Simulation summary

Task: estimate the ωB97M-V//PBE0-D3(BJ) result for the gas-phase reaction CrO2 → CrO + O (remark: not checked against measurements; unsure, as CCSD(T) disagrees).
Answer: bond dissociation enthalpy at 298 K 491.7 kJ/mol, G(products) − G(reactants) at 298 K and 1 bar 453 kJ/mol, G(products) − G(reactants) at 500 K and 1 bar 426 kJ/mol and G(products) − G(reactants) at 700 K and 1 bar 399 kJ/mol

Q: What does r2SCAN-D4/SMD//B3LYP-D4 give for the aqueous cleavage of the In-O bond of In(OH)2(H2O)-OGa(OH)2(H2O) (a cluster model of an oxide of In, Ga, Zn or Sn, such as IGZO or ITO) by oxalic acid (3 further explicit waters, etchant at 1 mol/L, a path on which the metal first binds the new group) (remark: this method missed its lab check; the metal has fewer neighbors than in many solids, so may react far more easily than its film; the metal may hold too few waters; ωB97M-V's barriers on metals are below measured ones; forms with a further bridge, which can be much lower, were left out)?
A: The activation free energy at 25 °C (largest rise from the reactants or any earlier minimum) is 69.2 kJ/mol and the log10 of the reaction rate per bond in 1/s from the Eyring equation at 25 °C with 1 M etchant is 0.7.

Q: What does collision theory for hard spheres 5 Å across give for gas-phase Si2H6 activation by IrCl(CO)2 through oxidative addition to yield Ir(SiH3)2Cl(CO)2 (remark: not checked against measurements; no saddle was found, and the real rate may be far lower; one step's saddle wasn't found in DFT; may be far slower at low pressure)?
A: The log10 of an upper limit on the rate constant (cm³ molecule⁻¹ s⁻¹) at 100 °C in the high-pressure limit is -9.5, the log10 of an upper limit on the rate constant (cm³ molecule⁻¹ s⁻¹) at 200 °C in the high-pressure limit is -9.5, the log10 of an upper limit on the rate constant (cm³ molecule⁻¹ s⁻¹) at 300 °C in the high-pressure limit is -9.4 and the log10 of an upper limit on the rate constant (cm³ molecule⁻¹ s⁻¹) at 400 °C in the high-pressure limit is -9.4.

Task: estimate the PBEsol result for Ta_Al–V_Al defect complex in tantalum trialuminide (Al3Ta) (space group I4/mmm, No. 139) (D0_22 structure) (remark: the same calculation in r2SCAN missed its lab check on diffusion in compounds).
Answer: Em in the basal plane 1.40 eV, activation enthalpy of diffusion perpendicular to c, ΔHf + ΔHm, at stoichiometry and 300 °C 4.02 eV, activation energy for basal migration, measured from the lowest-lying metastable configuration on the path 0.63 eV, c-axis migration barrier 1.77 eV and c-axis diffusion activation energy Q, E_f + Em, stoichiometric composition at 300 °C 4.39 eV

Q: What does optB88-vdW//rev-vdW-DF2 give for the reaction Ir(cod)(Cp)* + H* → Ir(cod)* + CpH* on Ir(211) (cod: 1,5-cyclooctadiene) (remark: this method puts whole depositions too far uphill)?
A: The energy of reaction with all species adsorbed separately is -3.30 eV.

Q: What does r2SCAN give for copper (Cu) (space group Fm-3m, No. 225) ([111] tensile test at a constant confining pressure of 4 GPa, other stresses relaxed, stress and strain measured from the hydrostatically compressed state)?
A: The lowest phonon frequency at 10% tensile strain (small-supercell wavevectors, translational modes excluded, negative if imaginary) is 2.18 THz.

Q: What does optB88-vdW//rev-vdW-DF2 give for SiHF2 on Si-terminated tetragonal WSi2(112) (remark: the same calculation in rev-vdW-DF2 missed its lab check)?
A: The E_form (ref. HF(g), SiH4(g), H2(g)) is -3.40 eV.

Task: estimate the r2SCAN+rVV10 result for MoO2Cl2 adsorbed on a full inhibitor layer of aniline (bound by aniline + OH* → C6H6N* + H2O; 2.7 per nm²) on a-MoO3 surface (4.1 OH nm⁻²) representing the native oxide of molybdenum (surface cell area 1.46 nm²) (remark: not checked against measurements; one patch of a glass that a learned potential made).
Answer: adsorption energy of the intact molecule, negative when bound -0.90 eV